{"compound": "decomposition of SiF2I2* into SiF2I* and I* over Ni/Si-terminated NiSi(010) (lattice constants ordered b < a < c)", "method": "r²SCAN+rVV10//rev-vdW-DF2", "remark": "the same calculation in rev-vdW-DF2 missed its lab check", "energy barrier for the surface reaction from the adsorbed initial state [eV]": 0.13, "transition-state energy relative to the gas-phase reactant [eV]": -0.55}
{"compound": "a-SnO2", "system": "reaction Sn-O + NH3 → Sn-NH2 + H-O of one molecule with one Sn-O bond, after reaction at one 2.05 Å bond chosen for a low-lying TS, a site with 5 O neighbors on the attacked Sn and 3 Sn on the leaving O, at 106° and 126° to the bond", "method": "r²SCAN+rVV10", "remark": "a learned potential made the glass; other bonds change too; the attacked bond doesn't fully break", "partial charge of the attacked tin from Bader analysis [e]": 2.49, "QTAIM charge of the leaving O atom [e]": -1.28, "net atomic charge of the molecule's N from Bader analysis [e]": -1.39, "net atomic charge of the transferred H from Bader analysis [e]": 0.64}
{"compound": "(001)-oriented polar orthorhombic ZrO2 (space group Pca2_1) between short-circuited (110)-oriented molybdenum electrodes", "system": "8 cation planes thick, bcc Mo strained to fit the film, abrupt single-domain model, polarization counted from cubic fluorite, with 1/2 H added for each outermost cation at its top interface, polarized away from the top interface", "method": "r²SCAN+rVV10", "remark": "not checked against measurements", "out-of-plane E-field in the film (negative if depolarizing) [MV/cm]": -0.9}
{"compound": "β-Si3N4(0001) covered with NH2 (6.0 nm⁻²) and NH (6.0 nm⁻²)", "system": "band of the symmetric N-H stretch of NH2 bonded to Hf (the lower in wavenumber of 2 such; one mode per cell) at the reacting site before the step N-HfCl(NH2)2* + NH3 → N-Hf(NH2)3* + HCl (earlier: HfCl4 binds at N-H and loses Cl as HCl, then NH3 replaces the grafted group's Cl with NH2, releasing HCl (twice)), A_cell = 1.5 nm²", "method": "rev-vdW-DF2", "remark": "not checked against measurements", "absolute IR intensity A per cell (E-field perpendicular to the surface) [km/mol]": 0.1}
{"compound": "hexagonal TiB2", "space_group": "P6/mmm", "system": "vacancy-mediated migration of rhenium, Ti-site substitutional–vacancy pair, vacancy also on the Ti site", "method": "optB86b-vdW on r²SCAN geometries", "remark": "the same calculation in r2SCAN missed its lab check; may not be converged with the cell's size", "activation energy of diffusion at a fixed vacancy concentration [eV]": 6.14}
{"compound": "amorphous SiO2 after drying, with 1.4 free OH/nm² and exposed, strained Si centers", "system": "N atom (bonded to 2 C and Zr, and to Si of the surface) of intact adsorbed Zr(NEtMe)4, adsorbed at an areal density of 0.69/nm²", "method": "r²SCAN ΔSCF on r²SCAN+rVV10 geometries", "remark": "not checked against measurements; one small patch, and a learned potential made the glass; the surface is metastable, as it has a lower form; at best metastable, as a reacted form is lower", "N 1s binding energy shift relative to N bonded to 2 C and Zr in gas-phase TEMAZ [eV]": 1.82, "initial-state part of the N 1s shift (relative to N bonded to 2 C and Zr in gaseous Zr(NEtMe)4) [eV]": 2.21, "final-state (screening) part of the N 1s shift (relative to N bonded to 2 C and Zr in gaseous Zr(NEtMe)4) [eV]": -0.39}
{"compound": "Al3Sc", "space_group": "Pm-3m", "system": "L12 structure, in shear on (001) along [110], other stresses relaxed", "method": "r²SCAN", "remark": "this method missed its lab check; in r2SCAN an instability sets in before the peak", "ideal shear strength (first maximum of the true stress) [GPa]": 12.9, "ideal-strength-to-shear-modulus ratio": 0.148}
{"compound": "hydroxylated monoclinic HfO2(-111), with 2.3 terminal OH, 2.3 bridging OH and 2.3 H2O per nm²", "system": "one impact of a neutral 25 eV Ar atom, normal incidence, impact parameters 1.16 Å to H (0.2 Å above the surface) and 1.18 Å to O (0.3 Å below), slab at 0 K, depth measured from the topmost host atom, positive inward", "method": "r²SCAN molecular dynamics", "remark": "the total energy wasn't well conserved; one trajectory, not a mean", "instantaneous projectile kinetic energy (t = 129.5 fs) [eV]": 7.21}
{"compound": "hydroxylated wz-ZnO(10-10) surface bearing 3.0 terminal and 3.0 bridging OH plus 3.0 H2O per nm²", "system": "reaction O-H* + SiCl4 → O-SiCl3* + HCl (first ligand exchange), lateral cell area of 1.34 nm²", "method": "r²SCAN+rVV10", "change in the pre-reaction adsorption energy on including ZPE [eV]": 0.02}
{"compound": "atomic O adsorbed on Al/Cu-terminated θ-CuAl2(101)", "method": "rev-vdW-DF2", "Bader net charge Q_ads [e]": -1.79, "change in work function due to adsorption of one adsorbate per 1.41 nm² [eV]": -0.02, "highest harmonic vibrational frequency of the adsorbate [cm^-1]": 567}
{"compound": "5-atom Fe cluster on the clean buckled-dimer Si(100)-p(2×2) surface", "system": "adsorption only, no surface reaction", "method": "r²SCAN+rVV10", "remark": "this method missed its lab check; an atom lies within the surface; rests on an intact structure that is metastable against reacting with the surface; the flat form isn't level", "flat-lying to heaped or upright conversion energy [eV]": 0.51}
{"compound": "Al(EtCp)I2 adsorbed on Al-terminated Ni2Al3(10-11)", "method": "optB88-vdW//rev-vdW-DF2", "remark": "the same calculation in rev-vdW-DF2 missed its lab check; an adsorbate's ring lies on the surface, and has nearly left its metal; some starts fell apart, so it may be short-lived", "E_ads (negative if bound) [eV]": -3.03, "formation energy relative to Al(s), CH4(g), HI(g) and H2(g) [eV]": 1.70}
{"compound": "bilayer of α-In2Se3-type Al2Se3 (fourfold side down) on α-In2Se3-type Al2Se3 (fourfold side up) in AcBbA CbBaC stacking", "system": "bottom-up stacking notation, uppercase anions", "method": "rev-vdW-DF2", "remark": "not checked against measurements", "valence-band maximum (VBM) vs. vacuum above the slab [eV]": -6.631, "energy of the conduction band bottom with the top-side vacuum level set to zero [eV]": -5.077}
{"compound": "dissociation of adsorbed CH3OH to adsorbed CH3 and OH on the Rh(211) surface with CH2CHCH2 preadsorbed at a coverage of 2.8 nm⁻²", "system": "lateral cell area: 1.07 nm²", "method": "rev-vdW-DF2", "remark": "this method missed its lab check on clean surfaces' barriers", "energy barrier for the surface reaction from the adsorbed initial state [eV]": 1.74, "reverse Ea relative to isolated adsorbed products [eV]": 2.09, "transition-state energy relative to the gas-phase reactant [eV]": 1.12, "change in transition-state energy from the clean surface, with both energies relative to the gas [eV]": 0.57}
{"compound": "gaseous SO2F2", "system": "name: sulfuryl fluoride", "method": "G0W0@ωB97X-D3(BJ)//ωB97X-D3(BJ)", "EB of occupied level 7 (numbered from the HOMO, degenerate levels grouped) [eV]": 18.4, "EB of occupied level 8 (numbered from the HOMO, degenerate levels grouped) [eV]": 18.4, "EB of occupied level 9 (numbered from the HOMO, degenerate levels grouped) [eV]": 19.9}
{"compound": "monoclinic ZrO2", "space_group": "P21/c", "system": "Ti on Zr's site, charge -1, spin 1/2, about C1 symmetry, nucleus: O with 1 Ti at 2.03 Å and 2 Zr at 2.04 to 2.11 Å, 2.03 Å from the atom with the most spin", "method": "DD-PBE0 on HSE06 geometries", "¹⁷O isotropic hyperfine coupling constant [MHz]": 4.35, "anisotropic part b of the ¹⁷O hyperfine interaction (A∥ = a_iso + 2b) [MHz]": -1.78, "CQ(¹⁷O) [MHz]": -1.10, "∫(ρ↑ − ρ↓) dV over the atom's Voronoi cell [electrons]": 0.013}